Simulation summary

r2SCAN predicts that a Ga atom (bonded to 4 O; 3.57 Å from the defect) at an O vacancy (charge 0; the missing O was bonded to 1 Ga and 2 Zn; nearest metals Ga at 1.5 Å, Zn at 1.5 Å, Zn at 2.2 Å, Ga at 3.2 Å and Ga at 3.6 Å) in InGaZnO₄ in the amorphous phase (remark: such values missed their lab check; a learned potential made the glass) has a gallium-71 quadrupolar coupling C_Q of 21.1 MHz and an asymmetry parameter η of the electric field gradient tensor of 0.20.